SnTe(111) covered by PdTe<sub>2</sub>(0001)
functional: r²SCAN+rVV10
remark: this method failed a lab check: work of separation
work of separation W<sub>sep</sub>: 0.400 J/m2

MnF<sub>2</sub>(100) covered by Cu(100)
functional: r²SCAN+rVV10
remark: this method failed a lab check: work of separation
work of separation W<sub>sep</sub>: 0.736 J/m2